In experiments on CdGa2S4 (I-4), the band gap is 3.44 eV (defect chalcopyrite, 298 K). At the DD-r2SCANH with spin-orbit coupling level, defect chalcopyrite cadmium gallium sulfide shows a calculated band gap of 4.0 eV.

According to DFT (r2SCAN), Li2ZnGeO4 (space group Pmn21) has an energy of formation of -2.0 eV/atom.

According to r2SCAN+rVV10, LiRh₄As₂ (space group R3̄m) has a volume of 14 Å³/atom.

According to DFT (PBE), TlBSe₂ (space group C2/m) has a volume of 26 Å³/atom.

According to hybrid DFT (HSE06), CsTlSe (space group F4̄3m) has a calculated least direct gap of 1.90 eV, a density of 4.30 g/cm³ and an energy above competing phases of 38 meV/atom.

At the hybrid DFT (HSE06) level, La3ScSe6 (space group R-3c) shows a calculated least direct gap of 1.87 eV.

According to r2SCAN+U, Li₁₀Fe₉O₁₉ (space group P1̄) has a net moment of 0.0 μB/atom.

According to hybrid DFT (HSE06), BiHgOSF (space group P4/nmm) has a calculated band gap of 0.0 eV.

At the r2SCAN+U+rVV10 level, RuWBr₆ (space group P3̄1m) (remark: the magnetic order is undecided) shows a largest atomic moment of 1.75 μB, a magnetisation of 0.11 T, a size of the spin polarisation at Fermi level of 100 % and a lead of parallel spins over the best other order of 3 meV per magnetic atom.

At the DFT (r2SCAN) level, CuBe₄Al (space group F4̄3m) shows a density of 3.70 g/cm³, a cohesive energy of 3.87 eV/atom and a states at Fermi level of 0.12 per eV per atom.

According to DFT (r2SCAN), LaMgBeH₇ (space group P4₁) has an energy of formation of -0.3 eV/atom.

According to the free ion's multiplets, UN (space group R-3m) has a free f ion's effective moment at 300 K of 3.7 μB.

According to r2SCAN+rVV10, Fe₂RhCl₆ (space group Pnnm) has a net moment of 0.0 μB/atom.

At the hybrid DFT (HSE06) level, Tl₂Mg₃Te₄ (space group Ibam) shows a calculated least direct gap of 2.22 eV.

According to r2SCAN+U, Pb₂MnSiO₆ (space group C2/c) has a largest atomic moment of 2.66 μB, a magnetisation of 0.26 T and a lead of parallel spins over the best other order of 1 meV per magnetic atom.

According to DFT (r2SCAN), GdFeB₄ (space group Cmmm) has a net moment of 0.9 μB/atom.

At the PBEsol+DMFT at 600 K with a fixed double counting, paramagnetic level, Li₂TiS₂ (space group P3̄m1) (double counting: fixed, kelvin: 600) shows a paramagnet's largest lasting local moment along one axis by DMFT of 1.8 μB and a largest instantaneous local moment along one axis by DMFT of 2.09 μB.

At the r2SCAN+rVV10 level, VWO4 (space group I41md) shows a volume of 11 Å³/atom.

At the r2SCAN+rVV10 level, Ba2SiS4 (space group Ama2) shows a volume of 28 Å³/atom.

At the DFT (PBEsol) level, AcI3 (space group P63/m) shows a volume of 41 Å³/atom.

According to DFT (r2SCAN), sodium sulfhydrate (space group Cc) has a volume of 22 Å³/atom.

At the DFT (r2SCAN) level, La₂YbSb₄ (space group P4̄m2) (remark: the magnetic order is undecided) shows a largest atomic moment of 0.27 μB, a magnetisation of 0.01 T, a size of the spin polarisation at Fermi level of 79 % and a lead of parallel spins over the best other order of 0.0 meV per magnetic atom.

At the r2SCAN+U level, Sr₃CrO₅ (space group P4/mmm) shows a largest atomic moment of 1.61 μB, a magnetisation of 0.00 T and a lead of parallel spins over the best other order of -29 meV per magnetic atom.

At the DFT (r2SCAN) level, LaAuAs (space group P4/nmm) shows a volume of 24 Å³/atom.

At the DFT (r2SCAN) level, Na2Ta4W5H10 (space group I4/mmm) shows a calculated band gap of 0.0 eV.

According to DFT (PBE), Li2NiSi (space group F-43m) has an energy of formation of -0.4 eV/atom.

At the DFT (r2SCAN) level, ZnMn₂F₆ (space group P4₂/mnm) shows a volume of 13 Å³/atom.

According to r2SCAN+rVV10, Ni3S2Br2 (space group P63mc) has a volume of 18 Å³/atom.

At the DFT (r2SCAN) level, Ti₃VC₃N (space group Pm3̄m) shows an energy of formation of -1.1 eV/atom.

At the r2SCAN+U+rVV10 level, VMoCl₆ (space group R3̄) shows a largest atomic moment of 2.16 μB, a magnetisation of 0.34 T and a lead of parallel spins over the best other order of 8 meV per magnetic atom.

At the DFT (r2SCAN) level, BaFe(CO3)2 (space group R-3m) shows an energy of formation of -1.9 eV/atom.

According to r2SCAN+rVV10, CsTc2Br9 (space group P-6m2) has a volume of 36 Å³/atom.